Computed values

## SrMgZn2Si2 [P-3m1]
DFT (PBEsol) results
lowest optical phonon frequency at Γ (imaginary shown as negative): 25.86 cm^-1
ρ_ph(300 K) in the ab plane: 53.11 micro-ohm cm
phonon-limited resistivity along the c axis at 300 K: 91.19 micro-ohm cm
λ_ep: 0.522
electron MFP at 300 K: 5.334 nm